Computed values

Mn8 Sn5 in Pnma; r2SCAN meta-GGA; volume 18.4 Å³/atom
Cu2ZnIn2S5 in Cm; r2SCAN meta-GGA; density 4.63 g/cm³; energy above competing phases 12 meV/atom; cohesive energy 3.57 eV/atom
Sr2YIrO6 in P21/c; r2SCAN meta-GGA; magnetic moment 0.20 μB/atom
Ti2Pd2Au in Cmcm, (001) surface; DFT (PBEsol); work function 4.49 eV
LaMg4Zn2 in P42/mnm; r2SCAN, from the optical spectrum; plasma energy of the free electrons 3.42 eV
2H-silver iron oxide in P6₃/mmc; harmonic phonons in HSE06 (as a correction to r2SCAN's, with PBEsol+U's Born charges); top of the phonon spectrum by HSE06 676 cm⁻¹; mean force constant of Fe by HSE06 216.4 N/m
In4 Rh2 Sc5 in Pbam; r2SCAN meta-GGA; lightness L* 76; redness a* 0.00; least plasma energy over polarisations 2.28 eV; ratio of the second-greatest to the greatest of the three principal plasma energies 0.58; share of sunlight that a flat surface absorbs 44 %; contrast of the reflectance between polarisations at 633 nm 4 points
Cl1 I2 Sb1 Zn3 in Pm; r2SCAN+rVV10; calculated band gap 1.08 eV